TS for the abstraction SiH₂Cl₂ + CH₃ → SiH₂Cl + CH₃Cl in the gas phase, doublet path by ωB97X-D3(BJ) → Si-Cl distance (breaking bond) 2.44 Å, Si-Cl Mayer bond order (breaking bond) 0.62, C-Cl distance (forming bond) 1.95 Å, C-Cl Mayer bond order (forming bond) 0.66
homogeneous gas-phase protolytic reaction between SiCl(CH₃)₃ and HCOOH producing Si(CH₃)₃(OCHO) and HCl by ωB97X-D3(BJ) → Si-Cl distance (reacting bond in the first reactant) 2.08 Å, Si-Cl Mayer bond order (reacting bond in the first reactant) 1.09, Hirshfeld charge on the Si in the first reactant 0.39 e, H-O distance (reacting bond in the second reactant) 0.97 Å, H-O Mayer bond order (reacting bond in the second reactant) 0.95